Computed values

C$_{30}$H$_{36}$N$_{2}$O$_{2}$ (P-1) / r2SCAN+rVV10 / quadrupole coupling size (N) 3.43 MHz / highest NQR line (N) 2.82 MHz